Simulation summary

When monoclinic BiK3O [Cm, monoclinic] is calculated with G0W0 from r²SCAN (with r²SCAN's spin-orbit coupling added), the theoretical spin-orbit-corrected G0W0 minimum direct gap is 1.28 eV and the theoretical energy of the minimum direct gap above E_g in G₀W₀ with SO coupling is 0.03 eV.
When orthorhombic ordered In0.4Al0.6As [Pmn21, orthorhombic] is calculated with G0W0 from r²SCAN (with r²SCAN's spin-orbit coupling added), the theoretical spin-orbit-corrected G0W0 minimum direct gap is 1.39 eV and the theoretical energy of the minimum direct gap above E_g in G₀W₀ with SO coupling is 0.00 eV.